Calculated properties

rev-vdW-DF2 gives the reaction Ir(C2H4)2Cp(g) + 11/8 O2(g) → Ir(s) + 3/4 CpH(g) + 2 C2H4(g) + 5/4 CO2(g) + 1/4 H2O(g) (remark: this method missed its lab check, putting depositions too far uphill) a reaction energy without zero-point or thermal corrections of -5.77 eV, a ΔG_rxn (200 °C, each gas at 1 bar) of -7.23 eV, a ΔG_rxn (300 °C, each gas at 1 bar) of -7.52 eV and a ΔG_rxn (400 °C, each gas at 1 bar) of -7.80 eV.
optB88-vdW//rev-vdW-DF2 gives the reaction Ti(N(CH3)2)2Cl2(g) + 4 SiH4(g) → TiSi2(s) + 2 CH3NCH2(g) + 2 SiH3Cl(g) + 6 H2(g) (remark: this method missed its lab check, putting depositions too far uphill) a reaction energy without zero-point or thermal corrections of 3.09 eV, a ΔG_rxn (200 °C, each gas at 1 bar) of -0.24 eV, a ΔG_rxn (300 °C, each gas at 1 bar) of -0.83 eV and a ΔG_rxn (400 °C, each gas at 1 bar) of -1.44 eV.
optB88-vdW//rev-vdW-DF2 predicts that the reaction Ni(iPr-dad)2(g) + 24 H2O(g) → Ni(s) + 12 CO2(g) + 4 HCN(g) + 38 H2(g) (iPr-dad: 1,4-diisopropyl-1,4-diazabutadiene) (remark: this method missed its lab check, putting depositions too far uphill) has a reaction energy without zero-point or thermal corrections of 19.44 eV, a ΔG_rxn (200 °C, each gas at 1 bar) of -4.40 eV, a ΔG_rxn (300 °C, each gas at 1 bar) of -7.84 eV and a ΔG_rxn (400 °C, each gas at 1 bar) of -11.39 eV.
rev-vdW-DF2 gives the reaction Cu(hfac)2(g) + 5 H2(g) + 8 O2(g) → Cu(s) + 10 CO2(g) + 12 HF(g) (hfac: hexafluoroacetylacetonate) (remark: this method missed its lab check, putting depositions too far uphill) a reaction energy without zero-point or thermal corrections of -39.52 eV, a ΔG_rxn (200 °C, each gas at 1 bar) of -44.84 eV, a ΔG_rxn (300 °C, each gas at 1 bar) of -46.06 eV and a ΔG_rxn (400 °C, each gas at 1 bar) of -47.28 eV.
r²SCAN+rVV10//rev-vdW-DF2 gives the reaction RuCp2(g) + 15/2 O3(g) → Ru(s) + 10 CO2(g) + 5/2 H2(g) + 5/2 H2O(g) (remark: this method missed its lab check, putting depositions too far uphill) a reaction energy without zero-point or thermal corrections of -59.52 eV, a ΔG_rxn (200 °C, each gas at 1 bar) of -63.70 eV, a ΔG_rxn (300 °C, each gas at 1 bar) of -64.57 eV and a ΔG_rxn (400 °C, each gas at 1 bar) of -65.43 eV.
r²SCAN+rVV10//rev-vdW-DF2 gives the reaction 7/2 [Al(N(CH3)2)3]2(g) + ZrI4(g) → ZrAl3(s) + 4 Al(N(CH3)2)2I(g) + 13 CH3NCH2(g) + 13/2 H2(g) (remark: this method missed its lab check, putting depositions too far uphill) a reaction energy without zero-point or thermal corrections of 27.02 eV, a ΔG_rxn (200 °C, each gas at 1 bar) of 9.82 eV, a ΔG_rxn (300 °C, each gas at 1 bar) of 6.77 eV and a ΔG_rxn (400 °C, each gas at 1 bar) of 3.71 eV.